First-principles data

conversion of surface-bound Me-amd and NH3 into surface-bound HMe-amd and NH2 on ruthenium (10-11), HMe-amd: N,N'-dimethylacetamidine, Me-amd: N,N'-dimethylacetamidinate; rev-vdW-DF2 (remark: not checked against measurements); reaction energy for separately adsorbed reactants and products 0.02 eV
hydrogen-passivated (2×1) reconstruction of the silicon (001) surface, outside the reaction site, reaction GeH3* + H* → GeH2* + H2(g) (elimination from an adsorbed fragment; the group's H leaves with the other site's H, and its Ge atom bonds to that site) at the two atoms of one dimer (Si-GeH3 and Si-H), periodic surface cell, 2.36 nm²; HSE06-D3(BJ)//r²SCAN+rVV10 with a CCSD(T) cluster correction (remark: not checked against measurements); ΔE to the non-interacting products (reaction energy) 1.40 eV; ΔE(ads. products), pre-desorption reaction energy 1.32 eV; desorption energy of the volatile product 0.07 eV
reaction Ir(C2H4)2(acac)* + O* → Ir(C2H4)2* + CH3C(O)2CHC(CH3)O* on Ir(111), acac: acetylacetonate; rev-vdW-DF2 (remark: this method puts whole depositions too far uphill); reaction energy for separately adsorbed reactants and products -0.35 eV
amorphous HfO2 with 6.7 OH per nm², reaction [C4H10O3P]* + Ru(tmm)(CO)3 → [C4H10O3P]Ru(tmm)(CO)2* + CO (Ru(tmm)(CO)3 = tricarbonyl(trimethylenemethane)ruthenium) at a full inhibitor layer of butylphosphonic acid (bound by BuPO3H2 + OH* → PC4H10O3* + H2O; 3.3 per nm²), less one molecule per cell,, 1.19 nm² cell; optB88-vdW//r²SCAN+rVV10 (remark: not checked against measurements; one patch of a glass that a learned potential made); final-state energy with products adsorbed, relative to reactants at infinite separation 0.41 eV
the reaction cyclo[CH2CH2CHCHCH]* → CpH* + H* on Si-terminated C54-TiSi2(111); RPBE//rev-vdW-DF2 (remark: not checked against measurements); reaction energy for separately adsorbed reactants and products 0.37 eV
a-Si3N4 with an areal density of 4.3 per nm² for NH2 and 4.3 per nm² for NH, reaction N-H* + Mo(C6H6)2 → N-Mo(C6H6)(C6H6·H)*, simulation cell cross-section 1.16 nm²; r²SCAN+rVV10 (remark: not checked against measurements; a structure isn't fully relaxed; its edge-sharing tetrahedra may be unusually reactive; one patch of a glass that a learned potential made; the slab has a lower form); final-state energy with products adsorbed, relative to reactants at infinite separation 0.22 eV
the reaction cyclo[CCH2CH2CHCHCHCH2CH]* → cyclo[CCCH2CH2CHCHCHCH2]* + H* on Rh(211); r²SCAN+rVV10//rev-vdW-DF2 (remark: not checked against measurements; the slab's lower magnetic state isn't used); reaction energy for separately adsorbed reactants and products -0.76 eV
the reaction SiIOC(CH3)(CHC(CH3)(O))* → SiOC(CH3)(CHC(CH3)(O))* + I* on Ni/Si-terminated NiSi(111); r²SCAN+rVV10//rev-vdW-DF2 (remark: not checked against measurements; the surface itself rearranges); reaction energy for separately adsorbed reactants and products -0.43 eV